First-principles data

| Compound | Space group | Theory | Remark | ΔH_mix relative to SrB₂C₂ (I4/mcm) and CaB₂C₂ (I4/mcm) [meV/atom] |
|---|---|---|---|---|
| ordered Sr₀.₅Ca₀.₅B₂C₂ | I422, tetragonal | DFT (LDA) | doubtful: it includes the strain energy of another functional's geometry | 13.03 |